Simulation summary

MoNi3 [Pm-3n, no. 223]
functional: LDA
remark: doubtful: it includes the strain energy of another functional's geometry
ΔHf: -0.1 eV/atom

ordered In0.75Ga0.25P [P3m1, no. 156]
functional: WC
remark: doubtful: it includes the strain energy of another functional's geometry
ΔHf: -0.2 eV/atom

Pd2CuAl3 [P4/mmm, no. 123]
functional: SOGGA
ΔHf: -0.7 eV/atom

PtTeI2 [P21/m, no. 11]
functional: rVV10
ΔHf: -0.5 eV/atom

MgCd3HgTe5 [R3m, no. 160]
functional: r2SCAN
ΔHf: -0.6 eV/atom

InSn3 [I4/mmm, no. 139]
functional: MS1
ΔHf: 0.0 eV/atom

K2InCoO4 [Cm, no. 8]
functional: HSE06
ΔHf: -1.4 eV/atom

BaY2Si6 [R-3m, no. 166]
functional: LDA
ΔHf: -0.5 eV/atom

BaSrCuZn [R3m, no. 160]
functional: r²SCAN+D3(BJ)-ATM
ΔHf: -0.1 eV/atom

Ti4CN2 [I-4m2]
functional: PBEsol
ΔHf: -1.4 eV/atom

Rb3AgTe [P63/m]
functional: revTPSS
remark: doubtful: it includes the strain energy of another functional's geometry
ΔHf: -0.5 eV/atom

ordered ScGa0.5Al1.5 [R-3m, no. 166]
functional: r2SCAN
ΔHf: -0.6 eV/atom

Rh3Al2In [P4/mmm]
functional: rev-vdW-DF2
remark: doubtful: it includes the strain energy of another functional's geometry
ΔHf: -0.8 eV/atom

In4BAs3Sb2 [R3m, no. 160]
functional: HSE06
remark: doubtful: it includes the strain energy of another functional's geometry
ΔHf: 0.0 eV/atom

Sn2Ge2STe3 [R3m]
functional: LDA
ΔHf: -0.2 eV/atom

Pt2AuCu [P4/mmm, no. 123]
functional: r²SCAN-L
ΔHf: 0.0 eV/atom